First-principles data

According to vdW-DF, CH4 (I-43m) (under 1 GPa) has a lowest ω_opt(Γ) (< 0 if imaginary) of 244.2 cm⁻¹.